Calculated properties

Compound  Space group  Case  Method  Remark  Specific surface energy [J/m^2]
rock-salt thorium mononitride(001)  -  10.2 Å film  HISS  doubtful: it includes the strain energy of another functional's geometry  1.25
orthorhombic Ta2NbW3Mo6(001)  Immm  6.7 Å film  PBEsol  -  3.35
trigonal K2CuCoH6(11-20)  P-3m1  11.1 Å film  SevenNet-l3i5 (machine-learned potential)  -  0.29
tetragonal Sc5CN4(110)  I4/m  10.1 Å film  PBEsol  -  2.02
tetragonal Au2In(101)  I4/mcm  6.8 Å film  PET-OMat-S (machine-learned potential)  -  0.51
La2ZnSi  P21/m  (010) surface, 4.1 Å film  MACE-MPA-0 (machine-learned potential)  -  0.75
ZrIrCuAl  F-43m  (110) surface, 6.6 Å film  r2SCAN  -  1.70
AgCuIn2Bi2  F222  (110) surface, 4.8 Å film  PBEsol  -  0.47
HfRuPdGa  I-4m2  (100) surface, 4.2 Å film  r2SCAN  -  1.86
hexagonal Ti6SnSb2(10-10)  P-62m  18.6 Å film  r²SCAN+SOC  doubtful: it includes the strain energy of another functional's geometry  1.63
tetragonal MoAl(100)  P4/nmm  6.4 Å film  HSEsol  doubtful: it includes the strain energy of another functional's geometry  2.95
YWN3  C2/m  (010) surface, 7.1 Å film  PBEsol  -  1.45